Relaxed structures from a DFT study of interstitial H near the interface of SiO2 on the polar faces of 4H-SiC (model 3)

They can include metastable forms and reference structures, such as a clean host or a free molecule. Learned potentials proposed many of the starting structures, and made any amorphous part.

A periodic cell (C91H9O62Si119, net moment 1 μB), relaxed in r2SCAN:
281
Lattice="11.0972 0 0 -0.4268 11.089 0 -0.2774 0.1456 26.3739" pbc="T T T"
C 8.032 0.77 0.641
C 7.12 3.782 0.647
C 4.121 4.499 0.594
C 3.274 7.487 0.58
C 0.046 0.048 0.734
C 5.03 1.527 0.689
C 1.964 2.184 0.742
C 10.151 3.017 0.69
C 1.156 5.225 0.734
C 5.508 9.647 0.664
C 9.298 5.969 0.781
C 6.311 6.715 0.75
C 0.335 8.173 0.782
C 8.512 8.982 0.81
C 2.419 10.41 0.83
Si 9.779 1.261 1.248
Si 3.719 2.754 1.225
Si 6.747 2.034 1.301
Si 0.734 3.501 1.323
Si 8.847 4.237 1.304
Si 5.845 4.988 1.291
Si 2.866 5.742 1.256
Si 8.03 7.204 1.333
Si 5.011 7.945 1.29
Si 4.191 10.887 1.271
Si -0.105 6.457 1.357
Si 2.03 8.659 1.365
Si 10.231 9.445 1.396
Si 7.173 10.18 1.356
Si 1.628 0.544 1.609
H 8.42 2.481 1.987
C 9.744 1.265 3.198
C 6.701 2.016 3.21
C 3.719 2.763 3.156
C 0.746 3.5 3.219
C 8.859 4.257 3.219
C 5.858 4.982 3.185
C 2.885 5.732 3.17
C -0.095 6.461 3.242
C 8.016 7.22 3.22
C 5.009 7.943 3.189
C 7.165 10.165 3.231
C 4.167 10.886 3.189
C 2.039 8.666 3.253
C 10.178 9.424 3.274
C 1.617 0.543 3.4
Si 6.296 0.292 3.845
Si 8.437 2.511 3.826
Si 5.428 3.261 3.817
Si 2.458 4.003 3.82
Si 7.573 5.482 3.831
Si 4.583 6.217 3.823
Si 6.723 8.434 3.84
Si 3.346 1.048 3.877
Si 0.318 1.794 3.9
Si 10.57 4.741 3.855
Si 1.611 6.945 3.864
Si 9.726 7.695 3.871
Si 3.742 9.168 3.853
Si 0.768 9.886 3.937
Si 8.88 10.647 3.866
C 6.301 0.292 5.739
C 8.438 2.511 5.733
C 5.442 3.258 5.717
C 2.463 4 5.726
C 7.577 5.476 5.729
C 4.587 6.217 5.723
C 6.722 8.427 5.736
C 3.331 1.045 5.766
C 0.323 1.788 5.78
C 10.575 4.739 5.75
C 1.612 6.951 5.758
C 9.72 7.694 5.764
C 3.74 9.173 5.751
C 0.762 9.901 5.812
C 8.869 10.646 5.759
Si 6.724 2.022 6.346
Si 5.866 4.985 6.347
Si 1.612 0.552 6.401
Si 9.714 1.284 6.38
Si 3.742 2.774 6.366
Si 0.759 3.514 6.382
Si 8.864 4.243 6.353
Si 2.888 5.721 6.371
Si -0.094 6.464 6.386
Si 8.008 7.2 6.365
Si 5.015 7.936 6.367
Si 2.042 8.669 6.406
Si 10.144 9.414 6.409
Si 7.157 10.147 6.368
Si 4.172 10.893 6.381
C 6.721 2.018 8.23
C 3.734 2.771 8.249
C 8.872 4.247 8.236
C 5.864 4.985 8.234
C 8.015 7.202 8.25
C 1.606 0.553 8.296
C 9.718 1.278 8.257
C 0.763 3.512 8.273
C 2.884 5.723 8.264
C -0.089 6.474 8.277
C 5.011 7.932 8.258
C 2.037 8.674 8.297
C 10.146 9.418 8.3
C 7.158 10.139 8.257
C 4.163 10.89 8.263
Si 7.157 3.752 8.836
Si 10.99 0.056 8.93
Si 8.009 0.781 8.863
Si 5.005 1.535 8.872
Si 2.042 2.281 8.919
Si 10.147 3.002 8.875
Si 4.154 4.488 8.888
Si 1.182 5.238 8.913
Si 9.3 5.978 8.882
Si 6.309 6.711 8.869
Si 3.308 7.437 8.922
Si 0.33 8.195 8.945
Si 8.444 8.914 8.921
Si 5.446 9.656 8.885
Si 2.459 10.401 8.917
C 8.002 0.769 10.736
C 7.161 3.754 10.7
C 6.317 6.714 10.748
C -0.114 0.064 10.842
C 4.994 1.534 10.757
C 2.044 2.288 10.828
C 10.148 2.992 10.755
C 4.145 4.489 10.783
C 1.176 5.241 10.814
C 9.317 5.982 10.768
C 3.299 7.432 10.833
C 8.455 8.904 10.836
C 5.442 9.649 10.771
C 2.454 10.405 10.812
C 0.336 8.209 10.867
Si 6.721 2.021 11.287
Si 8.879 4.246 11.314
Si 5.874 4.984 11.311
Si 1.606 0.559 11.443
Si 9.666 1.292 11.429
Si 0.739 3.515 11.415
Si 8.023 7.159 11.44
Si 5.023 7.918 11.395
Si 7.154 10.137 11.391
Si 4.171 10.891 11.394
Si 3.76 2.779 11.47
Si 2.872 5.702 11.478
Si -0.087 6.478 11.467
Si 2.049 8.697 11.495
Si 10.149 9.437 11.519
C 6.716 2 13.098
C 8.905 4.257 13.136
C 5.856 4.99 13.128
C 1.606 0.592 13.326
C 0.709 3.521 13.296
C 5.028 7.885 13.27
C 7.139 10.113 13.267
C 4.189 10.886 13.278
C 9.613 1.302 13.356
C 2.865 5.68 13.44
C -0.063 6.49 13.388
C 8.027 7.114 13.369
C 2.08 8.725 13.433
C 3.792 2.785 13.452
C 10.154 9.463 13.484
Si 6.322 0.336 13.777
Si 0.239 1.798 13.847
Si 3.361 1.028 13.922
Si 8.283 2.657 13.865
Si 5.648 3.304 13.896
Si 10.513 4.762 13.89
Si 7.536 5.269 13.888
Si 4.633 6.143 13.869
Si 6.74 8.356 13.851
Si 2.388 3.918 14.047
Si 1.65 6.999 14.04
Si 9.715 7.686 14.022
Si 3.854 9.165 13.969
Si 8.777 10.664 14.004
Si 0.806 9.996 14.073
C 7.164 3.732 15.115
O 6.441 0.556 15.394
O 3.423 0.849 15.546
O 0.091 1.868 15.461
O 10.209 4.827 15.521
O 4.853 5.943 15.481
H 9.702 7.653 15.506
O 6.701 8.256 15.478
O 4.222 9.148 15.603
O 8.454 10.681 15.639
O 2.049 3.641 15.682
O 1.775 7.199 15.678
O 1.015 10.246 15.72
H 7.17 3.725 16.201
Si 1.013 2.65 16.528
Si 5.544 8.748 16.501
Si 7.104 11.105 16.458
Si 2.401 0.171 16.6
Si 10.51 4.883 17.107
Si 4.708 6.046 17.078
Si 1.864 6.755 17.233
O 1.705 1.449 17.345
O 6.295 9.953 17.288
O 7.904 1.206 17.466
O 0.001 3.43 17.521
O 0.585 5.875 17.506
O 3.174 5.864 17.495
O 5.202 7.535 17.514
O 5.514 4.862 17.802
O 2.73 10.533 17.814
O 9.317 5.492 18.024
O 1.833 7.853 18.419
Si 7.603 1.666 18.963
O 7.043 3.18 19.017
Si 5.728 4.101 19.21
Si 9.628 6.267 19.444
O 10.512 7.646 19.425
Si 2.586 10.531 19.427
O 4.471 3.17 19.629
O 6.531 0.679 19.69
Si 0.914 8.219 19.717
O 9 1.603 19.78
O 1.159 9.83 19.834
O 3.837 9.615 19.921
O 8.18 6.675 20.013
O 3.07 0.937 20.066
O 5.982 5.217 20.35
O 10.425 5.166 20.347
O 5.884 7.873 20.502
Si 3.852 2.178 20.765
Si 6.773 6.556 20.788
Si 4.782 8.932 21.041
O 1.363 7.623 21.167
Si 6.283 0.597 21.304
Si 9.058 1.685 21.387
O 5.033 1.544 21.678
O 2.925 3.046 21.757
O 9.414 3.184 21.829
Si 10.357 4.491 21.813
O 5.585 10.156 21.757
O 10.135 0.654 21.997
O 7.611 1.228 21.984
O 3.821 8.121 22.046
O 2.795 5.695 22.089
Si 2.472 7.272 22.295
O 0.693 4.137 22.441
O 7.106 6.4 22.369
Si 2.295 4.251 22.623
O 9.644 5.569 22.762
O 8.746 9.632 23.25
Si 8.258 6 23.421
Si 9.507 11.054 23.437
O 2.016 7.595 23.855
O -0.121 11.017 24.107
O 2.698 4.191 24.208
O 8.671 7.275 24.306
Si 8.064 8.739 24.417
O 9.031 0.832 24.451
O 7.77 4.905 24.475
O 6.457 8.619 24.518
O 7.136 2.429 24.649
O 5.272 4.132 24.583
O 5.954 11.103 24.643
O 3.963 9.111 24.675
O 4.079 6.407 24.75
Si 3.169 7.733 25.044
Si 3.915 4.824 25.099
Si 7.589 0.989 25.168
Si 6.751 3.88 25.174
Si 5.387 9.675 25.181
Si 0.832 0.387 25.554
O 1.374 1.961 25.695
O 8.551 9.435 25.785
O 1.754 10.541 25.778
H 4.761 1.656 25.964
H 9.917 3.195 25.966
H 0.825 5.364 26.009
H 6.053 6.858 26.029
H 9.055 6.129 26.066
H 0.056 8.331 26.058

A periodic cell (C91H9O62Si119, net moment 1 μB), relaxed in r2SCAN:
281
Lattice="11.0972 0 0 -0.4268 11.089 0 -0.2774 0.1456 26.3739" pbc="T T T"
C 8.058 0.776 0.646
C 4.131 4.485 0.587
C 3.293 7.47 0.573
C 5.044 1.516 0.68
C 1.977 2.164 0.73
C 10.144 2.988 0.703
C 7.143 3.756 0.662
C 1.166 5.202 0.729
C 6.328 6.704 0.738
C 5.531 9.637 0.657
C -0.336 11.091 0.676
C 9.31 5.955 0.775
C 0.357 8.143 0.771
C 8.53 8.972 0.805
C 2.449 10.389 0.814
Si 9.836 1.203 1.172
Si 3.728 2.743 1.222
Si 6.754 2.017 1.284
Si 0.738 3.478 1.315
Si 8.86 4.228 1.296
Si 5.853 4.981 1.284
Si 2.876 5.727 1.251
Si 8.041 7.195 1.33
Si 5.028 7.934 1.284
Si 4.215 10.875 1.268
Si -0.092 6.433 1.356
Si 2.049 8.64 1.354
Si 10.258 9.416 1.378
Si 7.193 10.178 1.353
Si 1.653 0.518 1.586
C 9.915 1.096 3.066
C 6.667 2.01 3.163
C 3.708 2.763 3.151
C 0.743 3.484 3.212
C 8.865 4.297 3.179
C 5.838 5 3.167
C 2.881 5.725 3.165
C -0.09 6.439 3.242
C 8.015 7.232 3.216
C 5.016 7.945 3.184
C 2.055 8.653 3.244
C 7.179 10.169 3.227
C 4.189 10.882 3.187
H 9.125 1.822 3.259
C 10.207 9.381 3.261
C 1.656 0.516 3.381
Si 6.313 0.298 3.841
Si 5.418 3.28 3.816
Si 2.452 3.997 3.814
Si 7.552 5.495 3.833
Si 4.576 6.223 3.814
Si 6.727 8.44 3.836
Si 3.752 9.168 3.847
Si 8.909 10.592 3.844
Si 3.367 1.043 3.868
Si 0.368 1.767 3.875
Si 10.567 4.723 3.852
Si 1.613 6.936 3.859
Si 9.734 7.672 3.865
Si 0.786 9.868 3.927
Si 7.986 2.943 4.05
C 6.302 0.303 5.739
C 5.423 3.261 5.724
C 2.453 4.002 5.723
C 7.573 5.495 5.737
C 4.582 6.221 5.717
C 6.72 8.437 5.734
C 3.74 9.176 5.747
C 8.871 10.649 5.739
C 3.328 1.046 5.761
C 0.319 1.785 5.758
C 8.409 2.539 5.789
C 10.564 4.738 5.751
C 1.61 6.951 5.755
C 9.72 7.695 5.761
C 0.764 9.899 5.804
Si 5.86 4.99 6.348
Si 1.61 0.551 6.393
Si 9.711 1.287 6.355
Si 6.691 2.026 6.387
Si 3.727 2.775 6.369
Si 0.752 3.513 6.375
Si 8.859 4.276 6.393
Si 2.885 5.722 6.368
Si -0.097 6.466 6.384
Si 8.006 7.214 6.369
Si 5.013 7.939 6.364
Si 2.042 8.669 6.402
Si 10.146 9.416 6.401
Si 7.157 10.155 6.362
Si 4.17 10.896 6.377
C 9.711 1.286 8.243
C 5.858 4.99 8.237
C 1.601 0.556 8.29
C 6.707 2.022 8.255
C 3.725 2.774 8.254
C 0.756 3.514 8.268
C 8.868 4.261 8.26
C 2.88 5.726 8.262
C -0.093 6.478 8.277
C 8.012 7.211 8.255
C 5.008 7.936 8.256
C 2.034 8.676 8.293
C 10.143 9.423 8.295
C 7.156 10.146 8.252
C 4.159 10.894 8.262
Si 7.148 3.761 8.846
Si 10.984 0.062 8.924
Si 8.005 0.785 8.864
Si 4.991 1.537 8.883
Si 2.034 2.284 8.919
Si 10.143 3.006 8.876
Si 4.148 4.491 8.889
Si 1.177 5.241 8.911
Si 9.298 5.992 8.893
Si 6.305 6.717 8.871
Si 3.305 7.44 8.92
Si 0.328 8.2 8.943
Si 8.441 8.922 8.921
Si 5.443 9.661 8.883
Si 2.454 10.404 8.914
C 7.999 0.774 10.737
C 7.155 3.759 10.707
C 10.978 0.069 10.838
C 4.986 1.538 10.764
C 2.038 2.291 10.828
C 10.143 2.995 10.756
C 4.141 4.493 10.784
C 1.171 5.245 10.813
C 9.314 5.99 10.775
C 6.313 6.719 10.75
C 3.295 7.436 10.832
C 8.451 8.911 10.836
C 5.439 9.654 10.769
C 2.45 10.409 10.81
C 0.332 8.214 10.866
Si 6.716 2.025 11.29
Si 8.875 4.251 11.316
Si 5.868 4.99 11.315
Si 1.601 0.562 11.441
Si 9.662 1.296 11.43
Si 0.734 3.519 11.416
Si 8.019 7.165 11.443
Si 5.019 7.923 11.395
Si 7.15 10.142 11.391
Si 4.165 10.893 11.395
Si 3.754 2.783 11.473
Si 2.867 5.706 11.478
Si -0.089 6.483 11.469
Si 2.045 8.701 11.494
Si 10.145 9.442 11.517
C 6.711 2.004 13.1
C 8.901 4.261 13.138
C 5.852 4.994 13.131
C 1.602 0.595 13.325
C 0.705 3.525 13.297
C 5.023 7.889 13.27
C 7.135 10.117 13.267
C 4.185 10.889 13.278
C 9.609 1.306 13.357
C 2.861 5.684 13.44
C -0.065 6.495 13.39
C 8.023 7.119 13.372
C 2.076 8.729 13.432
C 3.787 2.789 13.453
C 10.15 9.468 13.483
Si 6.317 0.339 13.777
Si 0.236 1.802 13.848
Si 3.356 1.031 13.922
Si 8.279 2.661 13.867
Si 5.643 3.307 13.898
Si 10.509 4.766 13.892
Si 7.532 5.273 13.889
Si 4.628 6.147 13.87
Si 6.735 8.36 13.853
Si 2.384 3.922 14.048
Si 1.648 7.003 14.041
Si 9.712 7.691 14.023
Si 3.849 9.168 13.969
Si 8.773 10.668 14.004
Si 0.802 10 14.072
C 7.16 3.736 15.117
O 6.436 0.557 15.394
O 3.419 0.852 15.545
O 0.089 1.87 15.461
O 10.204 4.829 15.523
O 4.85 5.947 15.483
H 9.7 7.66 15.506
O 6.695 8.26 15.479
O 4.217 9.152 15.604
O 8.45 10.682 15.639
O 2.046 3.643 15.683
O 1.778 7.203 15.679
O 1.01 10.249 15.719
H 7.166 3.728 16.202
Si 1.012 2.651 16.529
Si 5.538 8.752 16.503
Si 7.101 11.107 16.457
Si 2.398 0.171 16.599
Si 10.509 4.884 17.108
Si 4.707 6.048 17.08
Si 1.865 6.755 17.233
O 1.703 1.449 17.346
O 6.29 9.957 17.289
O 7.902 1.21 17.462
O 0.001 3.432 17.522
O 0.583 5.88 17.501
O 3.173 5.86 17.495
O 5.197 7.539 17.516
O 5.518 4.868 17.805
O 2.728 10.53 17.811
O 9.318 5.492 18.028
O 1.837 7.851 18.421
Si 7.605 1.667 18.961
O 7.048 3.182 19.016
Si 5.733 4.103 19.211
Si 9.633 6.266 19.448
O 10.516 7.645 19.427
Si 2.592 10.526 19.425
O 4.477 3.169 19.627
O 6.533 0.681 19.689
Si 0.918 8.216 19.72
O 9.004 1.597 19.774
O 1.167 9.827 19.838
O 3.845 9.61 19.913
O 8.187 6.673 20.02
O 3.081 0.932 20.063
O 5.987 5.215 20.353
O 10.432 5.165 20.35
O 5.893 7.871 20.503
Si 3.86 2.175 20.761
Si 6.78 6.553 20.793
Si 4.787 8.929 21.037
O 1.366 7.618 21.17
Si 6.289 0.596 21.303
Si 9.066 1.677 21.382
O 5.041 1.545 21.678
O 2.927 3.04 21.749
O 9.424 3.175 21.822
Si 10.364 4.483 21.813
O 5.587 10.155 21.754
O 10.146 0.647 21.985
O 7.62 1.219 21.982
O 3.826 8.116 22.04
O 2.802 5.688 22.082
Si 2.479 7.265 22.293
O 0.7 4.133 22.441
O 7.112 6.396 22.374
Si 2.302 4.244 22.619
O 9.646 5.552 22.767
O 8.771 9.623 23.243
Si 8.263 5.995 23.426
Si 9.534 11.044 23.426
O 2.031 7.584 23.855
O -0.082 11.004 24.071
O 2.712 4.18 24.2
O 8.691 7.27 24.304
Si 8.082 8.733 24.408
O 9.061 0.817 24.45
O 7.767 4.911 24.488
O 6.475 8.611 24.5
O 7.175 2.424 24.645
O 5.285 4.102 24.596
O 5.98 11.095 24.643
O 4.098 6.389 24.741
O 3.988 9.092 24.669
Si 3.191 7.717 25.039
Si 3.928 4.807 25.096
Si 7.616 0.98 25.167
Si 6.768 3.864 25.183
Si 5.408 9.665 25.174
Si 0.885 0.356 25.52
O 1.4 1.939 25.679
O 8.554 9.435 25.778
O 1.81 10.52 25.752
H 4.758 1.643 25.954
H 9.897 3.19 25.978
H 0.833 5.346 26.004
H 6.072 6.854 26.017
H 0.08 8.293 26.047
H 9.071 6.135 26.06

A periodic cell (C91H9O62Si119, net moment 1 μB), relaxed in r2SCAN:
281
Lattice="11.0972 0 0 -0.4268 11.089 0 -0.2774 0.1456 26.3739" pbc="T T T"
Si 9.825 1.303 0.337
C 8.008 0.774 0.522
C 10.169 3.114 0.607
C 4.131 4.495 0.604
C 3.281 7.481 0.584
C 0.071 0.038 0.667
C 5.039 1.531 0.696
C 1.974 2.19 0.742
C 7.151 3.756 0.651
C 6.327 6.713 0.742
C 5.516 9.649 0.651
C 1.171 5.229 0.75
C 9.306 5.97 0.796
C 0.338 8.179 0.792
C 8.531 8.982 0.797
C 2.421 10.416 0.81
Si 3.729 2.754 1.239
Si 6.766 2.018 1.276
Si 0.742 3.503 1.334
Si 8.857 4.244 1.316
Si 5.864 4.98 1.286
Si 2.879 5.743 1.268
Si 8.043 7.21 1.336
Si 5.025 7.946 1.282
Si 7.199 10.197 1.32
Si 4.197 10.889 1.268
Si -0.096 6.46 1.367
Si 2.036 8.663 1.359
Si 10.236 9.464 1.395
Si 1.614 0.555 1.591
H 9.751 1.288 2.327
C 6.753 2.02 3.179
C 3.735 2.764 3.163
C 0.756 3.496 3.229
C 8.864 4.233 3.213
C 5.873 4.982 3.18
C 2.897 5.734 3.178
C 8.027 7.221 3.223
C 5.021 7.946 3.183
C 7.187 10.173 3.21
C 4.181 10.891 3.187
C -0.087 6.462 3.25
C 2.049 8.674 3.25
C 10.185 9.441 3.277
C 1.62 0.549 3.391
C 9.737 1.292 3.418
Si 6.318 0.3 3.833
Si 5.453 3.256 3.806
Si 2.471 4.006 3.827
Si 7.588 5.48 3.83
Si 4.598 6.219 3.823
Si 6.735 8.441 3.832
Si 3.354 1.049 3.874
Si 8.43 2.533 3.886
Si 10.575 4.737 3.86
Si 1.621 6.95 3.866
Si 9.737 7.703 3.873
Si 3.754 9.172 3.851
Si 0.777 9.894 3.939
Si 8.883 10.636 3.912
Si 0.349 1.804 3.953
C 6.314 0.298 5.735
C 5.454 3.258 5.712
C 2.473 4.005 5.733
C 7.589 5.481 5.73
C 4.599 6.22 5.723
C 6.731 8.435 5.733
C 3.75 9.176 5.75
C 3.339 1.046 5.765
C 0.345 1.794 5.819
C 8.436 2.526 5.77
C 10.582 4.74 5.758
C 1.622 6.955 5.761
C 9.731 7.699 5.767
C 0.77 9.907 5.816
C 8.875 10.64 5.793
Si 5.877 4.987 6.346
Si 1.627 0.554 6.418
Si 9.723 1.288 6.398
Si 6.727 2.026 6.362
Si 3.752 2.776 6.365
Si 0.772 3.522 6.4
Si 8.872 4.253 6.372
Si 2.899 5.726 6.374
Si -0.085 6.468 6.389
Si 8.017 7.207 6.365
Si 5.025 7.94 6.367
Si 2.051 8.674 6.409
Si 10.155 9.414 6.423
Si 7.162 10.149 6.381
Si 4.184 10.896 6.379
C 6.725 2.02 8.242
C 5.871 4.988 8.235
C 1.617 0.555 8.309
C 9.725 1.284 8.272
C 3.742 2.775 8.251
C 0.771 3.521 8.286
C 8.88 4.256 8.25
C 2.892 5.728 8.267
C -0.081 6.479 8.282
C 8.022 7.207 8.252
C 5.019 7.936 8.258
C 2.045 8.678 8.3
C 10.156 9.421 8.312
C 7.162 10.143 8.266
C 4.171 10.894 8.264
Si 7.162 3.757 8.843
Si 10.998 0.06 8.941
Si 8.014 0.785 8.872
Si 5.009 1.538 8.879
Si 2.05 2.287 8.926
Si 10.155 3.009 8.886
Si 4.161 4.492 8.89
Si 1.19 5.245 8.921
Si 9.308 5.986 8.889
Si 6.316 6.715 8.871
Si 3.316 7.441 8.925
Si 8.451 8.918 8.926
Si 5.451 9.659 8.89
Si 2.467 10.403 8.924
Si 0.339 8.198 8.953
C 8.006 0.773 10.744
C 7.165 3.759 10.706
C 4.997 1.538 10.763
C 2.05 2.293 10.835
C 10.153 2.998 10.764
C 4.15 4.493 10.786
C 1.181 5.247 10.82
C 9.323 5.989 10.775
C 6.322 6.718 10.751
C 3.304 7.437 10.836
C 8.459 8.909 10.84
C 5.446 9.653 10.775
C 2.46 10.409 10.818
C -0.109 0.069 10.85
C 0.342 8.214 10.873
Si 6.725 2.026 11.292
Si 8.883 4.252 11.319
Si 5.878 4.99 11.316
Si 1.611 0.563 11.448
Si 9.671 1.297 11.436
Si 0.744 3.521 11.421
Si 8.027 7.164 11.445
Si 5.028 7.923 11.398
Si 7.158 10.141 11.395
Si 4.174 10.895 11.399
Si 3.765 2.784 11.476
Si 2.877 5.707 11.482
Si -0.082 6.484 11.473
Si 2.055 8.701 11.5
Si 10.153 9.441 11.523
C 6.718 2.006 13.103
C 8.907 4.262 13.141
C 5.859 4.995 13.133
C 1.609 0.597 13.331
C 0.712 3.526 13.301
C 5.031 7.891 13.272
C 7.142 10.117 13.269
C 4.191 10.891 13.281
C 9.616 1.307 13.361
C 2.867 5.686 13.444
C -0.06 6.495 13.393
C 8.03 7.119 13.374
C 2.083 8.73 13.436
C 3.795 2.79 13.459
C 10.156 9.467 13.486
Si 6.324 0.34 13.776
Si 3.363 1.032 13.928
Si 0.242 1.803 13.851
Si 8.286 2.662 13.87
Si 5.65 3.309 13.901
Si 10.515 4.767 13.894
Si 7.539 5.274 13.892
Si 4.634 6.15 13.871
Si 6.742 8.361 13.855
Si 1.652 7.005 14.044
Si 9.718 7.691 14.027
Si 3.857 9.17 13.972
Si 8.78 10.669 14.006
Si 2.391 3.924 14.052
Si 0.807 10.001 14.074
C 7.166 3.738 15.12
O 6.436 0.554 15.392
O 0.093 1.875 15.464
O 10.206 4.829 15.523
O 4.849 5.955 15.483
H 9.704 7.659 15.51
O 6.702 8.261 15.482
O 3.422 0.847 15.551
O 4.224 9.155 15.606
O 8.456 10.684 15.64
O 2.051 3.648 15.687
O 1.77 7.208 15.682
O 1.005 10.252 15.721
H 7.172 3.732 16.205
Si 1.014 2.657 16.532
Si 5.546 8.757 16.505
Si 7.105 11.111 16.454
Si 2.392 0.172 16.601
Si 10.504 4.885 17.109
Si 4.699 6.06 17.079
Si 1.854 6.762 17.235
O 1.705 1.454 17.347
O 6.3 9.961 17.29
O 7.901 1.23 17.44
O 0.002 3.436 17.524
O 0.575 5.883 17.505
O 3.166 5.876 17.497
O 5.198 7.546 17.518
O 5.501 4.873 17.799
O 2.705 10.521 17.816
O 9.306 5.491 18.022
O 1.819 7.855 18.427
Si 7.591 1.685 18.937
O 7.02 3.193 19.006
Si 5.702 4.106 19.204
Si 9.612 6.255 19.449
O 10.499 7.632 19.442
Si 2.56 10.528 19.429
O 6.515 0.686 19.642
O 4.44 3.174 19.612
O 8.995 1.635 19.743
Si 0.901 8.207 19.729
O 3.822 9.628 19.922
O 1.142 9.819 19.852
O 8.162 6.657 20.018
O 3.027 0.941 20.051
O 10.408 5.141 20.339
O 5.952 5.214 20.351
O 5.866 7.87 20.492
Si 3.818 2.179 20.744
Si 6.75 6.55 20.786
Si 4.776 8.94 21.032
O 1.362 7.601 21.172
Si 6.264 0.611 21.255
Si 9.052 1.673 21.351
O 5 1.532 21.642
O 2.899 3.044 21.747
O 5.602 10.166 21.721
Si 10.357 4.486 21.815
O 10.078 0.559 21.908
O 7.574 1.288 21.913
O 9.481 3.135 21.851
O 3.814 8.139 22.046
O 2.834 5.691 22.085
Si 2.481 7.263 22.294
O 7.071 6.398 22.371
O 0.699 4.193 22.458
Si 2.303 4.259 22.623
O 9.606 5.565 22.734
O 8.955 9.419 23.203
Si 9.491 10.943 23.343
Si 8.222 5.974 23.413
O 2.015 7.558 23.858
O -0.171 11.109 24.075
O 8.75 0.528 24.212
O 2.704 4.181 24.207
O 8.588 7.2 24.374
Si 8.12 8.714 24.408
O 7.766 4.861 24.453
O 6.508 8.763 24.473
O 7.162 2.433 24.569
O 5.269 4.094 24.608
O 5.687 11.181 24.604
O 3.959 9.056 24.663
O 4.09 6.38 24.756
Si 7.434 0.944 25.046
Si 3.166 7.694 25.05
Si 3.916 4.801 25.111
Si 6.758 3.851 25.17
Si 5.344 9.695 25.16
Si 0.878 0.386 25.51
O 1.404 1.966 25.691
O 1.795 10.539 25.737
O 8.637 9.383 25.778
H 4.749 1.659 25.972
H 10.003 3.645 25.953
H 0.843 5.364 26.025
H 6.076 6.86 26.02
H 9.057 6.127 26.08
H 0.052 8.334 26.068
